compound  system  functional  remark  aluminum 2p3/2 core-electron binding energy shift (ΔCEBE) from the same level in the substrate [eV]
amorphous Al2O3 surface at a coverage of 7.2 OH per nm²  surface Al atom (bonded to 5 O, and to N of the adsorbate; 2.0 Å below the adsorbate-free surface's top heavy atom) beside intact adsorbed N2H4, coverage 0.90 × 10¹⁴ cm⁻²  HSE06 ΔSCF on r2SCAN+rVV10 geometries  one small patch, and a learned potential made the glass; the surface is metastable, as it has a lower form  0.66